First-principles data

At the DFT (PBEsol) level, half-Heusler SnPtZr shows a bulk modulus of 148 GPa.

At the DFT (r2SCAN) level, dolomite-type BaTi(BO3)2 [R-3] shows a bulk modulus of 106 GPa.

According to DFT (r2SCAN), Mg2SbN3 [Imm2] has a bulk modulus of 126 GPa.

According to DFT (r2SCAN), BeP2 [P21/c] has a bulk modulus of 87 GPa.

At the DFT (r2SCAN) level, rutile TaO2 [P42/mnm] shows a bulk modulus of 274 GPa.

According to r2SCAN+rVV10, MgV2S4 [Pnnm] has a bulk modulus of 71 GPa.

According to r2SCAN+rVV10, MoO3 [C2/m] has a bulk modulus of 44 GPa.

At the DFT (r2SCAN) level, ScBiCl6 [P-31c] shows a bulk modulus of 8 GPa.

At the DFT (r2SCAN) level, Nb4Ta6O7 [P4/mmm] shows a bulk modulus of 254 GPa.

According to DFT (r2SCAN), TiNa2F6 [R3] has a bulk modulus of 31 GPa.

At the DFT (r2SCAN) level, Sc3MnC4 [Immm] shows a bulk modulus of 167 GPa.

At the DFT (r2SCAN) level, Pd2Ba2CsSi15 [F-43m] shows a bulk modulus of 76 GPa.

At the DFT (r2SCAN) level, GaIn2Au3 [Cmcm] shows a bulk modulus of 89 GPa.

According to r2SCAN+rVV10, ordered Mg0.5Cd0.5In [P4/mmm] has a bulk modulus of 51 GPa.

According to DFT (r2SCAN), AlAuBe2O4 [P-3m1] has a bulk modulus of 211 GPa.

According to r2SCAN+rVV10, In2ZnSeS3 [P2/m] has a bulk modulus of 45 GPa.